When S1 Te1 Ti1 [No. 156] is calculated with r²SCAN+rVV10, for the best-conducting or the mean polarisation, the threshold energy for interband transitions to give ε″ = 1 (most conductive or averaged polarisation) is 0.44 eV.
We ran r²SCAN, for the best-conducting or the mean polarisation on B12 K1 Sm1 [No. 225] and found that its threshold energy for interband transitions to give ε″ = 1 (most conductive or averaged polarisation) is 1.90 eV and its lowest plasmon energy for the most conductive or the average polarisation is 0.61 eV.
We ran r²SCAN, for the best-conducting or the mean polarisation on Nb5 O9 Sr2 [No. 123] and found that its threshold energy for interband transitions to give ε″ = 1 (most conductive or averaged polarisation) is 0.53 eV.
When C3 N1 Zr4 [No. 166] is calculated with r²SCAN, for the best-conducting or the mean polarisation, the threshold energy for interband transitions to give ε″ = 1 (most conductive or averaged polarisation) is 0.30 eV.
When Bi1 O8 Sr6 [No. 225] is calculated with r²SCAN, for the best-conducting or the mean polarisation, the threshold energy for interband transitions to give ε″ = 1 (most conductive or averaged polarisation) is 2.40 eV and the lowest plasmon energy for the most conductive or the average polarisation is 0.61 eV.
When In3 Se2 Te2 [No. 12] (wavelength: 633, thickness: 10) is calculated with r²SCAN+rVV10, for the best-conducting or the mean polarisation, the threshold energy for interband transitions to give ε″ = 1 (most conductive or averaged polarisation) is 0.39 eV.
We ran r²SCAN+rVV10, for the best-conducting or the mean polarisation on CdI2-type HfTe$_{2}$ and found that its threshold energy for interband transitions to give ε″ = 1 (most conductive or averaged polarisation) is 0.86 eV.
When Si2 Te1 [No. 63] is calculated with r²SCAN+D4, for the best-conducting or the mean polarisation, the threshold energy for interband transitions to give ε″ = 1 (most conductive or averaged polarisation) is 1.03 eV.